{"formula": "Cl* + Si2H6* → HCl* + SiH3SiH2* on Si-terminated C54-structured TiSi2(111)", "xc": "harmonic transition-state theory on RPBE//rev-vdW-DF2", "remark": "only an estimate, as no saddle converged", "log10 of the forward rate constant in s⁻¹ (200 °C, per site at unit coverages)": 1.1, "log10 of the forward rate constant in s⁻¹ (300 °C, per site at unit coverages)": 3.2, "log10 of the forward rate constant in s⁻¹ (400 °C, per site at unit coverages)": 4.6, "log10 of the backward rate constant in s⁻¹ (300 °C, per site at unit coverages)": 6.4}
{"formula": "amorphous In-Ga-Zn-O (In:Ga:Zn = 4:2:3)", "case": "In atom (bonded to 4 O; 3.34 Å from the defect) at an O vacancy (charge +2; the missing O was bonded to 2 In and 2 Zn; nearest metals Zn at 2.3 Å, In at 2.5 Å, Zn at 2.6 Å, In at 3.1 Å and In at 3.3 Å)", "xc": "HSE06 on r2SCAN geometries", "remark": "such values missed their lab check, which had only other elements; a learned potential made the glass", "quadrupole coupling C_Q of ¹¹⁵In [MHz]": -362}
{"formula": "bare bixbyite In2O3(111)", "case": "reaction InCl3(PMe3)* + PMe3(g) → InCl3(PMe3)2* at a top In atom (originally bonded to 5 O), 1.78 nm² cell", "xc": "r2SCAN+rVV10", "remark": "not checked against measurements; a state may be metastable", "reaction energy of the ligand's uptake [eV]": -1.12}
{"formula": "amorphous Si3N4 bearing 4.3 NH2 groups and 4.3 NH groups per square nanometer", "case": "N atom (bonded to 3 H, and to Si of the surface; donating an H bond to N) of intact adsorbed NH3, surface coverage 0.86 nm⁻²", "xc": "PBEsol ΔSCF on r2SCAN+rVV10 geometries", "remark": "its lab check passed, but had no case like this; one small patch, and a learned potential made the glass; the surface is metastable, as it has a lower form", "core-level N 1s binding energy (from the vacuum level of the adsorbate-free surface, calibrated to one measured line) [eV]": 404.52, "core-level N 1s binding-energy shift (relative to the substrate's own line) [eV]": 3.36}
{"formula": "pristine TiN(100)", "case": "reaction Ru(EtCp)(dmpd) → Ru(dmpd)* + EtCp* (Ru(EtCp)(dmpd) = (2,4-dimethylpentadienyl)(ethylcyclopentadienyl)ruthenium) at a full inhibitor layer of 3-hexyne (bound by hexyne → C6H9* + ½ H2; 2.8 per nm²), 1.78 nm² supercell, gas pressure 10 Pa", "xc": "transition-state theory on optB88-vdW//r2SCAN+rVV10", "remark": "not checked against measurements; a surface atom is drawn up, over an unknown barrier; from a constrained structure, not a true saddle; with estimated vibrations", "Arrhenius activation energy of the reaction from the adsorbed state (250 °C) [eV]": 5.10, "log10 of the rate constant of the reaction from the adsorbed state in s⁻¹ (250 °C)": -35.3, "log10 of the reaction probability per collision (250 °C)": -45.2}
{"formula": "gaseous ZnMeI⁻", "case": "doublet, anion of: iodo(methyl)zinc", "xc": "ωB97X-D3(BJ)", "zero-point energy [eV]": 0.945, "lowest harmonic wavenumber [cm-1]": 78, "highest harmonic wavenumber [cm-1]": 3111}
{"formula": "the intermediate in the aqueous cleavage of the Ge-Cl bond of Ge(OH)3-Cl by HF2⁻", "case": "3 further explicit waters, etchant at 1 mol/L, associative path; at this point: adduct", "xc": "B3LYP-D4/C-PCM", "Ge-Cl distance (bond to the leaving group) [Å]": 2.394, "Ge-F distance (new bond) [Å]": 1.837, "angle between the new bond and the bond to the leaving group [degrees]": 179}
{"formula": "atomic H adsorbed on Al-terminated RuAl(100) precovered with 9.3 Al per nm²", "case": "slab cell with a surface area of 1.07 nm²", "xc": "rev-vdW-DF2", "net Bader charge on the adsorbate [e]": -0.44, "work function change on adsorption [eV]": -0.02, "highest harmonic wavenumber of the adsorbate [cm-1]": 1636}
{"formula": "EtSH adsorbed on amorphous HfO2 with 6.7 OH per nm²", "case": "intact molecule, surface coverage 0.84 nm^-2", "xc": "r2SCAN+rVV10", "remark": "one small patch, and a learned potential made the glass", "net Bader charge on the adsorbate [e]": 0.03, "vacuum level shift on adsorption [eV]": -0.10}
{"formula": "isolated Na⁰–Ar⁰ atom pair", "case": "spin treatment: unrestricted, state: lowest found", "xc": "scalar-relativistic r2SCAN", "expectation value of S² (2.6 Å apart)": 0.75, "expectation value of S² (2.8 Å apart)": 0.75, "expectation value of S² (3 Å apart)": 0.75, "expectation value of S² (3.25 Å apart)": 0.75}
{"formula": "InGaZnO4 quenched into the amorphous state at 270 K ps⁻¹", "case": "Zn atom (bonded to 5 O; 3.91 Å from the defect) at interstitial H (charge -1; as H on metal; nearest metals Ga at 1.7 Å, Zn at 1.8 Å, Zn at 2.6 Å, In at 3.0 Å and Ga at 3.1 Å)", "xc": "HSE06 on r2SCAN geometries", "remark": "such values missed their lab check; a learned potential made the glass; usually not the lowest form at this charge", "quadrupole coupling C_Q of ⁶⁷Zn [MHz]": 26.0}
{"formula": "butanal adsorbed on bare W(110)", "case": "coverage 0.88 per nm², intact", "xc": "vdW-DF2", "shortest bond from adsorbate C to surface W [Å]": 2.23}